Compound & Symmetry & System & Theory & Remark & EA [eV] \\
\hline
Mo2SSeTe2 & - & Bi on the Se site in a sheet, 1 out of 6 & r2SCAN meta-GGA & doubtful & 5.1 \\
ordered pyrite NaO2 & - & (001) slab, 10.9 Å thick film & HSE06 hybrid DFT & - & 2.9 \\
Al2GeO5 & Cmcm & (001) surface, 4.7 Å film & SCAN & - & 2.9 \\
Tl2GeF6 & P-3m1 & (11-20) surface, 8.7 Å film & HSE06 hybrid DFT & - & 2.7 \\
monoclinic MgCdSSe & Pm, No. 6 & (010) slab, 6.2 Å thick film & DFT-LDA & - & 4.0 \\
orthorhombic YTaO4 & Pmn21, No. 31 & (100) slab, 7.1 Å thick film & r2SCAN meta-GGA & - & 2.3 \\
tetragonal Al2SbBi & I-42d, No. 122 & (110) slab, 17.7 Å thick film & vdW-DF2 & - & 3.8 \\
trigonal MgBeSe2 & P3m1, No. 156 & (11-20) slab, 9.7 Å thick film & r2SCAN meta-GGA & - & 2.5 \\
triclinic Ag2PdSnF8 & P-1, No. 2 & (110) slab, 7.5 Å thick film & r2SCAN meta-GGA & - & 5.5 \\
antifluorite Mg2Si & - & (111) slab, 11.0 Å thick film & HSE06@PBE & - & 2.6 \\
MoTe2 & - & ultrathin sheet & HSE06 hybrid DFT & - & 3.6 \\
rhombohedral MgMn2F6 & R-3, No. 148 & (10-11) slab, 9.2 Å thick film & HSE06 hybrid DFT & - & 2.5 \\
tetragonal SrCu2SiS4 & I-42m, No. 121 & (100) slab, 15.3 Å thick film & HSE03 & - & 3.1 \\
orthorhombic KAs & P212121, No. 19 & (001) slab, 5.8 Å thick film & r2SCAN meta-GGA & - & 0.8 \\
CsCaMnCl6 & C2 & (100) surface, 3.5 Å film & r2SCAN meta-GGA & - & 5.8 \\
orthorhombic HgNO3I & Pnma, No. 62 & ultrathin sheet, 2-layer & r²SCAN+D3(BJ) & - & 4.1 \\
monoclinic FeTeO3F & P21/c, No. 14 & (001) slab, 12.3 Å thick film & r²SCAN+rVV10 & not the ground state & 4.9 \\
orthorhombic BaMgY2O5 & Immm, No. 71 & (100) slab, 3.8 Å thick film & HSE12 & - & 1.3 \\
LiSrP & P63/mmc & (11-20) surface, 10.9 Å film & TASK & - & 0.7 \\
trigonal Zr2SeTe3 & P-3m1, No. 164 & ultrathin sheet, 2-layer & HISS & doubtful & 5.1 \\
RbLi2BiCl6 & R-3 & (11-20) surface, 9.9 Å film & vdW-DF-cx & - & 4.0 \\
trigonal RbLiRuF6 & P312, No. 149 & (11-20) slab, 5.3 Å thick film & r²SCAN+rVV10 & doubtful: the run may have ended in a false, metastable or unconverged electronic or spin state & 5.2 \\
orthorhombic SnSi3 & Imm2, No. 44 & (010) slab, 6.6 Å film with H-terminated surfaces & DFT (PBEsol) & - & 3.8 \\
tetragonal CaAl2Te4 & I422, No. 97 & (100) slab, 16.0 Å thick film & DFT (PBEsol) & - & 4.0 \\